DFT-HSE06 predicts that Zr2MoSi2 (No. 127) has a D(E) averaged from about 0.4 eV below to about 0.4 eV above EF of 0.285 states/eV per atom, a second-order elastic constant C11 of 128.5 GPa, a second-order elastic constant C12 of 323.9 GPa, a second-order elastic constant C13 of 109.3 GPa, a second-order elastic constant C33 of 271.4 GPa and a second-order elastic constant C44 of 145.8 GPa.
DFT-PBEsol gives Au substituting for Pt (4-fold site) in Sr2RuPt3Ge4 (P-4m2) (1 in 9) (remark: doubtful: it relaxed to a cell whose proportions differ from the given one's by over 8%) a D(E) averaged from about 0.4 eV below to about 0.4 eV above EF of 0.435 states/eV per atom.